DFT results

Within DD-PBE0 on HSE06 geometries, N on O's site next to a vacancy of O in HfO2 (space group Pca21) (charge 0, spin 1/2, on the O site with 3 Hf at a mean 2.10 Å and the O site with 4 Hf at a mean 2.18 Å, about C1 symmetry, nucleus: Hf with 5 O at 2.03 to 2.24 Å and 1 N at 2.07 Å, 3.94 Å from the atom with the most spin) (remark: the electron may be partly the host's own) is found to have a spin density integrated over the atom's Voronoi cell of 0.135 electrons.
Substitutional Co (Co(Si)) in c-Si (charge -1, spin 1, about Cs symmetry, nucleus: Si with 4 Si at 2.33 to 2.36 Å, 3.89 Å from the atom with the most spin, mean of 4 alike) was studied in PBEsol on HSE06 geometries, where its spin density integrated over the atom's Voronoi cell equals 0.027 electrons.